DFT results

crystal & symmetry & case & functional & principal ¹⁷O hyperfine value (smallest in size) [MHz] & principal ¹⁷O hyperfine value (middle in size) [MHz] & principal ¹⁷O hyperfine value (largest in size) [MHz] & core-polarization part of the isotropic ¹⁷O hyperfine coupling [MHz] \\
\hline
alpha-Al2O3 & R-3c & F on O's site next to Zn on Al's site, charge +1, spin 1/2, about C1 symmetry, nucleus: O with 3 Al at 1.88 to 1.89 Å and 1 Zn at 2.17 Å, 2.57 Å from the atom with the most spin & hybrid DFT (HSE06) & -1.00 & -1.36 & -28.4 & 7.38 \\